[r2SCAN+rVV10] Ta2RhSe6 (C2/m): lattice strain on going from bulk to free-standing monolayer = 0.0 %, center-to-center distance between adjacent layers in the bulk = 6.36 Å, shortest interlayer contact = 3.67 Å
[r2SCAN+rVV10] Hg2CdSe3 (Cc, monoclinic), (001) slab, 3 Se termination above Hg2Cd: vacuum work function = 6.63 eV